| compound | symmetry | system | theory | remark | A_iso(¹³C) [MHz] | b(¹³C) (where A∥ = a + 2b) [MHz] | integrated spin magnetization in the atom's Voronoi volume [electrons] |
|---|---|---|---|---|---|---|---|
| 3C-SiC | F-43m, No. 216 | interstitial silicon, 3C polytype, charge +1, spin 1/2, about Cs symmetry, nucleus: C with 4 Si at 1.89 to 1.91 Å, 2.68 Å from the atom with the most spin, mean of 2 alike | DD-PBE0 on HSE06 geometries | this charge is never the stable one; the state is in doubt | 19.4 | 3.55 | 0.041 |